interfacial Zr at coincident Cu(001)/TiN(001), one solute per 0.83 nm² of interface, lattice-matched at 13:9 surface cells with a 33.7° twist, mismatch strain of 1.5% and 1.5% taken up by TiN by DFT-r2SCAN (remark: this method missed its lab check; an idealized interface, with no sites tried inside the TiN) → Rice-Wang change in the work of separation per solute atom (negative if embrittling) (solute on the TiN fracture surface) 3.49 eV, change in the work of separation per area (solute on the TiN fracture surface) 0.67 J/m²
amorphous InGaZnO_x (In/Ga/Zn molar ratio 3/2/1), O atom (bonded to 2 In and 1 Zn; 3.70 Å from the defect) at interstitial H (charge -1; as H on metal; nearest metals Zn at 1.7 Å, In at 2.0 Å, Ga at 3.0 Å, In at 3.3 Å and Zn at 3.4 Å) by LAK on r2SCAN geometries (remark: such values missed their lab check; a learned potential made the glass; usually not the lowest form at this charge; includes a lasting rearrangement of the glass) → quadrupole coupling C_Q of ¹⁷O 4.03 MHz
4H-carborundum, vanadium substituting for Si paired with a Si monovacancy, hk configuration on Si sites, total magnetic moment 1 μ_B for q = 0 and 2 μ_B for q = -1 by DFT-HSE06 (remark: the same atoms are lower as another defect; the spin is unsure; may be a broken-symmetry spin state; such barriers missed their lab check, and real ones can be far lower) → Marcus capture barrier (electron capture at charge 0) 1.65 eV, classical capture barrier from the configuration-coordinate curves (hole capture at charge -1) 1.67 eV, Marcus capture barrier (hole capture at charge -1) 1.56 eV
clean (111) surface of rhodium, surface Rh atom (bonded to 9 Rh, and to Ta of the adsorbate; 0.1 Å above the adsorbate-free surface's top heavy atom) beside the adsorbed product of the step TaCl5 → TaCl4* + Cl*, surface coverage 1.01 nm⁻² by r2SCAN+rVV10 (remark: the product may have lower forms) → shortest bond length Rh-Rh 2.64 Å, longest bond length Rh-Rh 2.78 Å, bond length Rh-Ta (to the adsorbate) 2.33 Å
tantalum diboride in P6/mmm, No. 191, vacancy-mediated migration of Mo, occupying the Ta lattice site, associated with a missing Ta atom by optB86b-vdW on r2SCAN geometries (remark: the same calculation in r2SCAN missed its lab check) → activation energy of diffusion at a fixed vacancy concentration 5.49 eV
am-Al2O3 with a surface OH concentration of 7.2 per nm², N atom (bonded to 2 C and Ta, and to Al of the surface) of intact adsorbed Ta(NMe2)5, surface coverage 0.45 nm⁻² by HSE06 ΔSCF on r2SCAN+rVV10 geometries (remark: not checked against measurements; one small patch, and a learned potential made the glass; the surface is metastable, as it has a lower form; partly dissociated, with a bond stretched by over 18%; at best metastable, as a reacted form is lower; a bond of the surface opens) → core-level N 1s binding-energy shift (relative to N bonded to 2 C and Ta in gaseous Ta(NMe2)5, a mean over 5 such atoms) 0.27 eV
homogeneous gas reaction B(CH3)3 + NH2 → B(CH2)(CH3)2 + NH3 (abstraction route) by transition-state theory with Eckart tunneling on ωB97M-V//ωB97X-D3(BJ) → log10 of the reaction probability per collision (100 °C, high-pressure limit) -6.7, log10 of the reaction probability per collision (200 °C, high-pressure limit) -6.2, log10 of the reaction probability per collision (300 °C, high-pressure limit) -5.7, log10 of the reaction probability per collision (400 °C, high-pressure limit) -5.4
gaseous Sb(SiH3), name: (silyl)antimony by binary-encounter-Bethe (BEB) theory on G0W0 levels//ωB97X-D3(BJ) (remark: this method missed its lab check) → peak total electron-impact ionization cross section 10.3 Å²
one Ne atom on free-standing graphene with a divacancy whose 4 rim atoms each carry one H by r2SCAN+rVV10 → zero-point correction to the energy relative to the free gas (at the transition state for passing through) 0.051 eV
β-Ga2O3 in C2/m, Li on Ga's site next to a vacancy of O, charge +1, spin 1/2, on the Ga site with 4 O at a mean 1.84 Å and the O site with 3 Ga at a mean 1.91 Å, about C1 symmetry, nucleus: O with 3 Ga at 1.86 to 1.90 Å, 2.9 Å from the atom with the most spin by PBEsol on HSE06 geometries → isotropic ¹⁷O hyperfine coupling a -2.21 MHz, axial ¹⁷O hyperfine coupling b (A∥ = a + 2b) -7.44 MHz, quadrupole coupling eQVzz/h of ¹⁷O 5.86 MHz, net spin on the atom (in its Voronoi cell) 0.044 electrons
interstitial H near the interface of HfO2 on GaN(0001), 0.1 Å into the GaN from interface 2, the N face, (000-1), of GaN against HfO2, bonded to 1 N at charge +1, bonded to 2 Hf at charge -1 by DFT-r2SCAN (remark: one site in one model; shallow levels aren't counted) → stable charge with the Fermi level at the VBM of GaN 1 e, stable charge with the Fermi level at the CBM of GaN -1 e
amorphous InGaZnO_x (In/Ga/Zn molar ratio 2/1/1), In atom (with a share of the trapped electrons; neighbours O at 2.17, 2.18, 2.20, 2.37 and 2.37 Å; nearest metal In at 2.86 Å; 2.74 Å from the defect) at interstitial H (charge -1; as a hydroxyl; nearest metals Zn at 2.6 Å, Ga at 2.7 Å, In at 2.7 Å, In at 2.7 Å and Zn at 3.1 Å) by LAK ΔSCF on r2SCAN geometries (remark: not checked against measurements; a learned potential made the glass; it may ionize in a larger cell; metals trap two of the electrons, and in HSE06 such forms are almost never as stable as charge +1; without the cell's charged background, about 0.2 eV higher per unit of positive charge) → core-level In 3d binding-energy shift (relative to its element's mean in the defect-free film) -0.33 eV
amorphous InGaZnO_x (In/Ga/Zn molar ratio 2/1/3), O atom (neighbours In at 2.16 Å (which has 6 O), In at 2.17 Å (6 O), In at 2.19 Å (5 O), In at 2.20 Å (5 O); 2.98 Å from the defect) at an O vacancy (charge +2; the missing O was bonded to 2 In and 2 Zn; nearest metals In at 2.3 Å, In at 2.6 Å, Zn at 2.7 Å, Zn at 3.0 Å and Zn at 3.1 Å), broadened by 1 eV, energy scale aligned to the experimental peak of ZnO by r2SCAN with a full core hole (remark: not checked against measurements; a learned potential made the glass) → peak cross-section of the O K-edge absorption (1st of 3 peaks) 1.26 Mb, peak cross-section of the O K-edge absorption (2nd of 3 peaks) 0.78 Mb, peak cross-section of the O K-edge absorption (3rd of 3 peaks) 0.63 Mb
B3-type AlN with cation-site occupancies of 12.5% B and 12.5% La, zero stress, one Al36B6La6N48 special quasirandom structure (SQS) by HSE06 on r2SCAN+rVV10 geometries (remark: not checked against measurements) → highest filled level relative to the wurtzite phase's (aligned at the anions) 0.09 eV, lowest empty level relative to the wurtzite phase's (aligned at the anions) -0.09 eV
diamond-cubic germanium in Fd-3m, No. 227, Ti at an interstitial site, at the measured lattice, charge +1, spin 3/2, about Td symmetry, nucleus: Ge with 4 Ge at 2.45 Å, 8.49 Å from the atom with the most spin, mean of 12 alike by r2SCAN on HSE06 geometries (remark: the isotropic part lacks core polarization) → isotropic ⁷³Ge hyperfine coupling a -0.55 MHz, axial ⁷³Ge hyperfine coupling b (A∥ = a + 2b) 0.01 MHz
wurtzite GaN with 8.33% Ca and 8.33% Zr on the cation sublattice, (0001) layer, 0% biaxial strain, one quasi-random Ga40Ca4Zr4N48 structure, lowest polarization-inversion path found with no constraint on the path, 48 formula units by r2SCAN+rVV10 → volume per cation site (at the transition state) 24.48 Å³, c/a ratio (at the transition state) 1.623, theoretical band gap (at the transition state) 2.04 eV